Computed values

Crystal  Space group  Case  Method  Density of states within about 0.4 eV of the Fermi level [states/eV per atom]
Ti5Nb2Au  I4/mmm  neutral Ti vacancy (next to 8 Ti), 32-atom cell  r²SCAN+SOC  1.339